Simulation summary

compound & symmetry & method & bare Drude plasma energy [eV] & lowest principal unscreened plasma frequency [eV] & first (lowest) plasmon energy [eV] & fraction of incident sunlight absorbed by an opaque specimen [%] & T_lum (film thickness 10 nm) [%] & spectral width of the hyperbolic regime [eV] \\
\hline
tetragonal Sc4Pd15In & P4/mmm & r²SCAN & 3.93 & 3.11 & 8.98 & 44 & 12 & 0.00 \\